Computed values

gaseous Se(SMe)2, name: bis(methanethiolato)selenium; binary-encounter-Bethe (BEB) theory on G0W0 levels//ωB97X-D3(BJ) (remark: this method missed its lab check); σ_max (total electron-impact ionization) 19.1 Å²
cubic ordered Ga₀.₂₅Al₀.₇₅P [P-43m, #215], sodium interstitial defect, alloy with ordered site occupancies; DD-RSH-CAM; nearest-neighbour Na–Ga distance, charge state +1 2.56 angstrom
reaction Si3H8* + F* → SiH3SiH2SiH2* + HF* on Si-terminated PtSi(011) (axes b < a < c) precovered with 5.1 F per nm², A = 1.58 nm²; r2SCAN+rVV10//rev-vdW-DF2 (remark: the same calculation in rev-vdW-DF2 missed its lab check on clean surfaces' barriers); activation energy of the reverse reaction from the separately adsorbed products 1.56 eV
Si, complex formed by a silicon self-interstitial and substitutional bismuth, charge 0, spin 1/2, about Cs symmetry, nucleus: Bi with 5 Si at 2.53 to 3.06 Å, part of the defect and with the most spin; r2SCAN on HSE06 geometries; atomic spin population (Voronoi partitioning) 0.381 electrons
Ge, complex formed by a fluorine interstitial defect and substitutional nitrogen, at the measured lattice, charge 0, C1 but nearly Cs symmetry, local vibrational mode: the 3rd highest of 4; r2SCAN (remark: the structure may be metastable in r2SCAN); ν_harm 546 cm^-1; harmonic frequency calculated in the 64-atom host supercell with one k-point 551 cm^-1; harmonic wavenumber after ¹⁴N → ¹⁵N isotopic substitution at the defect N atom 530 cm^-1
freestanding (-111)-oriented monoclinic Hf₀.₅Zr₀.₅O₂ (P21/c) thin film with a thickness of 6 cation layers, Hf and Zr in alternate planes, with 2 H2O taken up on each face, doped with 1 Ge for Hf per 44 Å² cell, dopants in the second cation layer at the face with the higher vacuum level before doping; r2SCAN on r2SCAN+rVV10 geometries (remark: not checked against measurements; sensitive to the arrangement of H); vacuum-level shift on doping at the face where the level was initially higher minus that at the face where it was initially lower 0.02 eV
unmodified palladium (111), ordered monolayer of the phosphonic acid C18H39O3P (R-PO(OH)2 → RPO3H* + ½ H2, R = octadecyl); optB88-vdW on rev-vdW-DF2 geometries (remark: not checked against measurements; r2SCAN+rVV10's magnetism here may be an artefact; a small difference, which magnifies errors; at one density or more, without spin, though the layer may be magnetic); grafting energy per additional molecule between grafting densities of 3.81 and 4.36 nm⁻² (negative = favourable) -2.6 eV; grafting energy per additional molecule between grafting densities of 4.36 and 5.09 nm⁻² (negative = favourable) -1.8 eV
hydroxylated hexagonal La2O3(0001), with 10.0 OH per nm², C atom (in C6H18N3Ti; bonded to 3 H and N; one of 6 alike) of the adsorbed product of the step O-H* + Ti(NMe2)4 → O-Ti(NMe2)3* + HNMe2, coverage 0.83 per nm²; PBEsol ΔSCF on r2SCAN+rVV10 geometries (remark: its lab check passed, but had no case like this; one of several forms of this termination; the surface is metastable, as it has a lower form; the product may have lower forms; a little less sure, as it converged slowly); C 1s core ionization energy (relative to the vacuum level of the surface with no adsorbate, calibrated using one experimental peak) 289.22 eV
ZnTe, carbon-for-zinc substitution, charge state 0, 1×10²⁰ defects per cm³; PBEsol (partly with r2SCAN force constants) + T-matrix and Boltzmann transport (remark: the same calculation in r2SCAN missed its lab check; from a small supercell, whose images affect the defect strongly); mean phonon relaxation rate due to defect scattering at 0.5 THz 0.34 ns⁻¹; mean phonon relaxation rate due to defect scattering at 1 THz 13 ns⁻¹; mean phonon relaxation rate due to defect scattering at 1.5 THz 38 ns⁻¹; mean phonon relaxation rate due to defect scattering at 2 THz 37 ns⁻¹
gaseous SnMe2, name: dimethyltin; binary-encounter-Bethe (BEB) theory on G0W0 levels//ωB97X-D3(BJ) (remark: not checked against measurements); energy of the electron-impact ionisation cross-section maximum 60 eV
reaction AlH(CH3)2* → Al(CH3)2* + H* on Al-terminated θ-CuAl2(001) precovered with 2.2 hfac per nm², 1.83 nm² cell, hfac: hexafluoroacetylacetonate; optB88-vdW//rev-vdW-DF2 (remark: the same calculation in rev-vdW-DF2 missed its lab check on clean surfaces' barriers; the layer has a lower arrangement that the search missed; counts from the reactant's rearranged layer; the search may have missed a lower arrangement of the layer); TS energy vs. gas-phase reactant -0.97 eV
charge-compensated Sc-doped tetragonal Hf₀.₇₅Zr₀.₂₅O₂ (P42/nmc) with Sc on 12.5% of cation sites and vacancies on 3.12% of O sites, stress-free, Hf₂₁Zr₇Sc₄O₆₂ SQS supercell, one configuration; r2SCAN (remark: the same calculation in r2SCAN+rVV10 missed its lab check); relative energy (polar Pca2_1 phase = 0) 17.1 meV per formula unit
4H-SiC:Mg (P63mc, 1.56% of Si sites, [Mg] = 7.6×10²⁰ cm⁻³), ordered array of neutral impurities on quasi-cubic (k) sites, 4 nearest-neighbor C, pure host's r2SCAN lattice, local symmetry 3m, spin-orbit coupling neglected; HSE06 on r2SCAN geometries (remark: not checked against measurements; another form is close in energy, and other methods may prefer it); calculated average energy of the lowest minority-spin dopant band in the gap above the VB edge 0.40 eV; calculated bottom of the lowest minority-spin dopant-induced band in the gap, with respect to the VBM 0.37 eV; calculated top of the lowest minority-spin impurity band in the gap above the valence band edge 0.63 eV; fractional occupancy of the lowest in-gap impurity band in the minority spin channel 95 %; Mg weight of the lowest minority-spin impurity band in the band gap 6 %; fraction of the lowest minority-spin in-gap impurity band localized on the neighbors of Mg 49 %
hydrolysis of B-N in B(NH₂)(OH)-NHB(NH₂)₂ (boron nitride cluster model) by H2O, H₃PO₄-assisted, in aqueous solution, plus 3 explicit H2O, etchant conc. 1 M, proceeding associatively; r2SCAN-D4/SMD//B3LYP-D4 (remark: this method missed its lab check; in ωB97M-V/SMD it lies below a neighboring minimum, so is no barrier from that side); Gibbs energy ΔG of transition state 2 (transfer of hydrogen) relative to the infinitely separated reactants at 25 °C -19.8 kJ mol⁻¹
InP, tungsten-for-indium substitution, spin-polarized, total moment 2 μB at charge state +1 and 1 μB at charge state 0; HISS (remark: this method missed its lab check); (0/+) donor level above the valence band 1.38 eV; (0/+) donor level below the conduction band 0.34 eV
(111)-oriented SrTiO₃/CaTiO₃ perovskite superlattice, 3/1 period, free-standing, rhombohedral R3, apc ≤ bpc ≤ cpc; PBEsol (remark: the same calculation in r2SCAN+rVV10 missed its lab check; functionals disagree on how polar it is; the cell is polar, so this may be a frozen ferroelectric's response; omits the quantum motion that keeps real SrTiO3 non-polar); soft-mode share of the c-axis lattice permittivity 0.24
Si2H6 adsorbed on Si-terminated TaSi2(10-12) precovered with 7.9 CH3O per nm², 1.53 nm² cell; rev-vdW-DF2 (remark: this method missed its lab check on clean surfaces; the surface itself rearranges; the layer rearranges into a lower form than its reference; an adsorbed state may be short-lived; it may split as it lands; an adsorbate has partly split; the layer has a lower arrangement that the search missed; the search may have missed a lower arrangement of the layer; may include a further rebuilding of the surface; it binds differently on the clean surface); ΔΔE_ads vs. clean surface (positive = weaker binding) 1.11 eV
tetragonal ZrO₂:Sr,Ta (P42/nmc, 6.25% Sr and 12.5% Ta relative to all cations), stress-free, Zr₂₆Ta₄Sr₂O₆₄ SQS supercell, one configuration; r2SCAN+rVV10 (remark: this method missed its lab check; the tetragonal cell is distorted, and is tetragonal only on average); relative energy (polar Pca2_1 phase = 0) 8.9 meV per formula unit
CH₃CCH + O → CH₂CCH + OH reaction with all species adsorbed on Ir(100); optB88-vdW//rev-vdW-DF2 (remark: the same calculation in rev-vdW-DF2 missed its lab check); ΔE‡ from the separately adsorbed reactants 1.15 eV
a-In-Zn-O (cation ratio In:Zn = 1:2), O atom (bonded to 2 In and 1 Zn at 1.88 to 2.05 Å), no defects, quench #4; HSE06 on r2SCAN geometries (remark: such values missed their lab check; a learned potential made the glass); NQCC C_Q for ¹⁷O 4.63 MHz
Si0.5Ge0.5(100), with OH on each dimer's Si and H on its Ge, on alternate sides of the row, C atom (in C5H13AlO; bonded to H, O and 2 C) of reacted AlMe2(OiPr) (turned into C5H14AlO2 (with OH from the slab, on Si)), coverage 0.82 per nm²; r2SCAN+rVV10 (remark: one random arrangement of the alloy; other products may be lower); C-H bond distance 1.09 angstrom; C-O bond distance 1.50 angstrom; C–C bond length 1.51 angstrom; z − z(top heavy atom of the adsorbate-free surface) 0.7 angstrom
a-Ga-Zn-O (cation ratio Ga:Zn = 2:1), O atom (bonded to 2 Ga and 1 Zn; 2.92 Å from the defect) at an O vacancy (charge 0; the missing O was bonded to 3 Ga; nearest metals Ga at 1.6 Å, Ga at 1.7 Å, Zn at 3.4 Å, Zn at 3.4 Å and Ga at 3.5 Å); LAK on r2SCAN geometries (remark: such values missed their lab check; a learned potential made the glass; includes a lasting rearrangement of the glass; the sign means little, as η is near 1); NQCC C_Q for ¹⁷O -4.06 MHz
transition state for nitrogen diffusion into stepped molybdenum(321), N overlayer of 10.8 nm⁻² (6/cell), least-bound adatom between its lowest-energy sites at depth ≤ 2.15 Å and at 2.15–4.3 Å, the rest remaining on the surface; rev-vdW-DF2 (remark: a whole plane shifted sideways, so it may depend on the slab's size); maximum host-atom displacement induced by all N atoms in the cell 0.76 angstrom; host deformation energy E_def (per cell, all N atoms combined) 4.13 eV
Co atom dissolved interstitially in amorphous MgAl₂O₄, q = 0, ensemble mean over amorphous models, lowest-energy site in each; HSE06 on r2SCAN geometries (remark: not checked against measurements; a learned potential made the glass); dissolution energy with respect to a free Co atom -0.66 eV